Calculated properties

With HISS, we obtain for a sheet of V2CdCl6 [C2/m] (2 layers) (remark: not the ground state) an ionization potential (IP) of 7.37 eV.

Calculations on a selenium-for-tellurium substitution in a sheet of GeTe (germanium monotelluride) (25% Se doping) with r2SCAN (remark: doubtful) yield an ionization potential (IP) of 5.70 eV.

Calculations on a sheet of Sb2S3 (antimony(III) sulfide) [P-1] (1-layer) with rVV10 yield an ionization potential (IP) of 5.54 eV.

With BEEF-vdW, we obtain for a sheet of BiIn2Sb3Te9 [Cm] (1-layer) an ionization potential (IP) of 5.19 eV.

Calculations on the (001) surface of monoclinic GeO2 [P21/c] (7.0 Å film) with MS-B86bl yield an ionization potential (IP) of 7.67 eV.

Calculations on the (001) surface of Ruddlesden-Popper Sr2TiO4 [I4/mmm] (12.5 Å film) with HSEsol yield an ionization potential (IP) of 5.13 eV.

With HSE06, we obtain for the (101) surface of MgB2S4 [I4/m] (12.3 Å film) an ionization potential (IP) of 6.77 eV.

Calculations on the RbLuO2(11-20) surface [P63/mmc] (thickness t = 8.5 Å) with BEEF-vdW yield an ionization potential (IP) of 3.08 eV.

With r2SCAN+D3(BJ), we obtain for a sheet of TeP2O6F2 [P-3] (1-layer) an ionization potential (IP) of 7.60 eV.

With HSE06, we obtain for the (11-20) surface of RbLiTeCl6 [P312] (6.6 Å film) an ionization potential (IP) of 7.40 eV.

With LAK, we obtain for the (100) surface of AlBN2 [P-4m2] (7.0 Å film) an ionization potential (IP) of 5.75 eV.

Calculations on the (010) surface of Pb5SSe3Te [Cm] (4.3 Å film) with HSE06 yield an ionization potential (IP) of 5.06 eV.